Computed values

[HSE06+D3(BJ)//r2SCAN+rVV10] a 2-atom Ti cluster on bare Si(100), with buckled dimers (p(2×2)), lowest form found, unreacted with the surface (remark: the same calculation in r2SCAN+rVV10 missed its lab check; may include a change of the surface itself; an atom lies within the surface; rests on an intact structure that is metastable against reacting with the surface; the program warned about an electronic state; the flat form isn't level): Eb/n relative to isolated adatoms (positive = attractive) = -0.12 eV, energy to remove one atom from the cluster as an isolated adatom = -0.24 eV, Eb = (E_slab + n E_atom − E_cluster/slab)/n = 4.41 eV
[RPBE] a 5-atom Pt cluster on bare TiN(111), ending in Ti, lowest form found, unreacted with the surface (remark: the same calculation in r2SCAN+rVV10 missed its lab check; a larger cell may hold a lower, longer shape; the slab's magnetism may be an artefact): Eb/n relative to isolated adatoms (positive = attractive) = 0.10 eV, energy to remove one atom from the cluster as an isolated adatom = 0.15 eV, energy per atom above the bulk-metal reference = -1.44 eV, Eb = (E_slab + n E_atom − E_cluster/slab)/n = 6.27 eV, fragmentation energy into adsorbed clusters of 3 and 2 atoms = 0.29 eV
[rev-vdW-DF2] Sb_4 on the (101) surface of α-cristobalite SiO₂ bearing 4.9 F atoms per nm², most stable structure located, not reacted with the substrate (remark: the same calculation in r2SCAN+rVV10 missed its lab check): Eb/n relative to isolated adatoms (positive = attractive) = 2.34 eV, energy to remove one atom from the cluster as an isolated adatom = 3.84 eV, Eb = (E_slab + n E_atom − E_cluster/slab)/n = 2.50 eV, fragmentation energy into adsorbed clusters of 2 and 2 atoms = 2.89 eV